First-principles data

According to RPBE//rev-vdW-DF2, the reaction cyclo[C(CH2CH3)(Si)CHCHCHCH]* → (EtCp)* + Si* on Co/Si-terminated CoSi2(110) has an activation barrier from the adsorbed reactant of 0.78 eV. According to r2SCAN, an O atom (bonded to 1 In, 1 Ga and 2 Zn; 2.52 Å from the defect) at an O vacancy (charge +2; the missing O was bonded to 2 In and 1 Zn; nearest metals Zn at 2.2 Å, In at 2.6 Å, In at 2.6 Å, Zn at 2.9 Å and In at 3.1 Å) in a-InGaZnO (In:Ga:Zn = 3:1:2) (remark: not checked against measurements; a learned potential made the glass; without the cell's charged background, about 0.2 eV higher per unit of positive charge; with the core hole its sign may differ) has an initial-state O 1s binding-energy shift (relative to its element's mean in the defect-free film) of 0.41 eV and an initial-state O 1s binding-energy shift (relative to the same atom without the defect) of 0.31 eV. According to PBEsol, N on S's site next to Nb on W's site in 2H-WS2 in P63/mmc (2H polytype, at the measured lattice, charge 0, Cs symmetry, local vibrational mode: the 3rd highest of 5) has a harmonic wavenumber of 590 cm-1. According to r2SCAN, an extra Ru atom in porous organosilicate glass (SiCOH) with two methyl groups to three Si (charge 0, mean over cells) (remark: the glass is a bond-switching model; an electronic state is unsure; a saddle is unconfirmed) has a Bader charge of Ru (at the transition state of migration) of 0.21 e, a distance from Ru to its nearest atom (at the transition state of migration) of 1.74 Å and a strain energy of the glass (at the transition state of migration) of 5.03 eV. At the r2SCAN level, Cd diffusion by exchange with a vacancy in titanium monosilicide in Pnma (on the Si site, paired with a V_Si, axes b < c < a, rich limits from the pure elements or spontaneous vacancy formation, competing phases ignored) (remark: this method missed its lab check; an upper bound; diffusion in real samples may be far faster) shows an activation energy of diffusion with equilibrium vacancies (Ti-rich) of 4.25 eV and an activation energy of diffusion with equilibrium vacancies (Si-rich) of 5.86 eV. According to LAK with a full core hole on r2SCAN geometries, an O atom (of a hydroxyl; neighbours In at 2.22 Å (which has 6 O), In at 2.25 Å (6 O), In at 2.37 Å (6 O); H at 0.983 Å; 0.98 Å from the defect) at interstitial H (charge +1; as a hydroxyl; nearest metals In at 2.7 Å, In at 2.8 Å, Zn at 2.8 Å, In at 2.9 Å and In at 3.1 Å) in non-crystalline In-Zn oxide of metal composition In:Zn = 2:1 (remark: such values missed their lab check; a learned potential made the glass) has a shift of the onset of the O K-edge absorption (relative to the same atom without the defect) of 1.85 eV and a shift of the centroid of the O K-edge absorption (relative to the same atom without the defect) of 0.74 eV. According to dielectric-dependent r2SCAN hybrid on r2SCAN geometries, P on Si's site at the C core of the Lomer edge dislocation in SiC in F-43m (Burgers vector 1/2⟨110⟩, line along ⟨110⟩, glide plane (001), core structure: 5/7 ring, one defect per 12.3 Å of line) (remark: the same calculation in r2SCAN missed its lab check in Si; the crystal between the cell's cores is strongly sheared) has a binding energy to the dislocation (positive if they attract, charge +1) of 0.67 eV. At the r2SCAN on HSE06 geometries level, an Ag-for-Ge substitution in rutile germanium oxide (charge -1, spin 1, about D2h symmetry, nucleus: Ge with 6 O at 1.84 to 1.92 Å, 3.44 Å from the atom with the most spin, mean of 4 alike) (remark: the isotropic part lacks core polarization) shows an isotropic ⁷³Ge hyperfine coupling a of 0.07 MHz and an axial ⁷³Ge hyperfine coupling b (A∥ = a + 2b) of -0.12 MHz. At the RPBE//rev-vdW-DF2 level, the reaction Si2H6* + F* → SiH3SiH2* + HF* on Ir(211) precovered with 12.8 F per nm² (A = 1.09 nm²) (remark: the layer rearranges into a higher form than its reference, and a lower one may exist; an adsorbed state may be short-lived; an adsorbate has partly split; an earlier saddle may be higher; the top lies below the separated reactants or products) shows a reverse activation barrier from the separately adsorbed products of 0.37 eV. According to r2SCAN, an excess carbon atom in a-W36Si14N50 (in one cell, at the most stable site, with nearby atoms Si 1.83, W 2.09, W 2.15, W 2.31 Å away) (remark: a most stable site has a host atom moved to another place, and a lower one may have been missed; a learned potential made the glass) has a vibrational frequency of C in the fixed host (lowest of three modes) of 360 cm⁻¹, a vibrational frequency of C in the fixed host (middle of three modes) of 507 cm⁻¹ and a vibrational frequency of C in the fixed host (highest of three modes) of 778 cm⁻¹. According to r2SCAN ΔSCF on r2SCAN+rVV10 geometries, a surface Cu atom (bonded to 9 Cu, and to Cl of the adsorbate; 0.1 Å above the adsorbate-free surface's top heavy atom) beside intact adsorbed CH3Cl on clean Cu(111) surface (areal coverage of 1.14 per square nanometer) has a core-level Cu 2p3/2 binding energy (from the Fermi level, calibrated to one measured line) of 932.57 eV, a core-level Cu 2p3/2 binding-energy shift (relative to the substrate's own line) of -0.23 eV, an initial-state part of the Cu 2p3/2 shift (relative to the substrate's own line) of -0.28 eV and a final-state (screening) part of the Cu 2p3/2 shift (relative to the substrate's own line) of 0.05 eV. According to CCSD(T)//ωB97X-D3(BJ), gaseous AlMe2(CH2Ph) (name: (benzyl)dimethylaluminium) (remark: not checked against measurements) has an adiabatic electron affinity of 0.26 eV and an anion vertical detachment energy of 0.96 eV. At the HSE06 on r2SCAN geometries level, an In atom (bonded to 5 O; 3.61 Å from the defect) at an O vacancy with one H 3.9 Å away (charge +1; as H on metal; the missing O was bonded to 1 In and 3 Zn; the metals nearest to the vacant site are Zn at 2.0 Å, Zn at 2.1 Å, Zn at 2.4 Å, In at 2.5 Å and In at 3.0 Å) in a-InGaZnO (In:Ga:Zn = 3:1:1) (remark: such values missed their lab check, which had only other elements; a learned potential made the glass) shows a quadrupole coupling C_Q of ¹¹⁵In of 253 MHz. According to RPBE, Ti diffusion along the coincidence interface of Mo(110) with Ti-terminated TiN(111) (matched at 14:13 surface cells, rotated by 0.8°, TiN strained by 0.2% and -2.7%) (remark: the same calculation in r2SCAN missed its lab check; an idealized interface) has a segregation energy from its most stable site in bulk Mo (negative if bound) of 0.15 eV. According to HSE06 on r2SCAN geometries, an O atom (bonded to 3 Ga at 1.86 to 1.89 Å) in non-crystalline In-Ga oxide of metal composition In:Ga = 1:5 (pristine structure from quench run 3) (remark: such values missed their lab check; a learned potential made the glass) has a quadrupole coupling C_Q of ¹⁷O of 5.50 MHz. According to r2SCAN, an N dangling bond (backed by three Ga) near the interface of Al2SiO5 on GaN(0001) (1.1 Å into the GaN from interface 2, the N face, (000-1), of GaN against Al2SiO5, total charge 0, reaction: N• + H2 → N-H + H) (remark: one path at one site in one model; not checked against measurements) has a reaction energy from separated reactants to separated products of -0.12 eV. According to r2SCAN, an O atom (bonded to 4 Zn; 4.00 Å from the defect) at an O vacancy holding one H (charge +1; as H on metal; the missing O was bonded to 5 Zn; nearest metals Zn at 1.9 Å, Zn at 2.3 Å, Zn at 2.3 Å, Zn at 2.4 Å and Zn at 2.7 Å) in amorphous Ga-Zn oxide (Ga:Zn = 1:5) (remark: not checked against measurements; a learned potential made the glass; without the cell's charged background, about 0.2 eV higher per unit of positive charge; with the core hole its sign may differ) has an initial-state O 1s binding-energy shift (relative to its element's mean in the defect-free film) of -0.15 eV and an initial-state O 1s binding-energy shift (relative to the same atom without the defect) of -0.04 eV. According to PBEsol, polar orthorhombic (Pca21) HfO2 with Al on 6.25% of the cation sites and Mo on 3.12% of the cation sites (stress-free, one quasi-random Hf29Al2MoO64 cell, uniform polarization reversal with oxygen crossing the cation planes, through Pbcm) (remark: the same calculation in r2SCAN+rVV10 missed its lab check; real films switch at far lower fields) has an intrinsic coercive field from the path's steepest slope (forward) of 16.4 MV/cm and an intrinsic coercive field from the path's steepest slope (backward) of 15.2 MV/cm. At the transition-state theory on r2SCAN+rVV10 level, the etch step F2(g) → F (on a further Ge) + F (on its neighbour Si and the site's own Ge), with the surface's Si-Ge (the named bond) parted (the first reaction of F2 near the Ge-Si back bond of (*Si)2(*SiF)GeF) on Si0.5Ge0.5(100)-(2×1), with one F on each dimer atom (near the site: one Si atom starts bonded to Si at 2.35, Ge at 2.39, Ge at 2.40, Ge at 2.40 Å, 1.22 nm² cell) (remark: this method missed its lab check on barriers; another bond may react more easily; one random arrangement of the alloy) shows a log10 of the rate of crossing the barrier in s⁻¹ (from the gas at 1 Torr, per free site, 600 °C) of 4.4. According to ωB97M-V//ωB97X-D3(BJ), the gas-phase reaction Ni(tmeda)Cl2 + F → Ni(CH3N(CH2)CH2CH2N(CH3)CH3)Cl2 + HF (tmeda: tetramethylethylenediamine) (remark: this method missed its lab check on activation energies; spin-contaminated; part of the path wasn't followed, so the barrier may be higher) has an activation enthalpy at 298 K (from separated reactants, doublet path) of -53.1 kJ/mol. At the PBEsol on HSE06 geometries level, an oxygen–yttrium divacancy (V_O–V_Y) in cubic yttrium(III) oxide in Ia-3 (charge 0, spin 1/2, on the Y site with 6 O at a mean 2.28 Å, about C1 symmetry, nucleus: Y with 6 O at 2.19 to 2.32 Å, 2.28 Å from the atom with the most spin) (remark: this charge is never the stable one; the isotropic part lacks core polarization) shows an isotropic ⁸⁹Y hyperfine coupling a of 6.25 MHz and an axial ⁸⁹Y hyperfine coupling b (A∥ = a + 2b) of 0.09 MHz. According to r2SCAN+rVV10, layered hexagonal (held flat) GaN with Be on 25% of the cation sites and Ge on 25% of the cation sites (stress-free, one quasi-random Ga24Be12Ge12N48 cell) (remark: not checked against measurements) has an energy relative to the wurtzite phase of 463.4 meV per formula unit. According to r2SCAN+rVV10, a gain peak (mostly the symmetric C-H stretch of CH3 bonded to O; the higher in wavenumber of 2 such) in the infrared difference spectrum (after less before, reacting groups only, field normal to the surface, 20 cm-1 line width) of the step Si-H* + SiPh(OMe)3 → Si-SiPh(OMe)2* + MeOH on Si(100)-(2×1)-H phase with all dimers doubly occupied as H–Si–Si–H (simulation cell of 1.2 nm²) (remark: not checked against measurements; the product may have lower forms) has an infrared intensity gained (per cell, as that of one line of the same height) of 18 km/mol. According to HISS, interstitial H in amorphous InGaZnO4 of low density (5.53 g/cm³) (168-atom sample no. 3, Fermi level at the conduction band minimum, against ½H2) (remark: a learned potential made the glass; the activation energy is too high, to judge by measurements) has a lowest formation energy plus long-range migration barrier (charge +1) of 0.70 eV.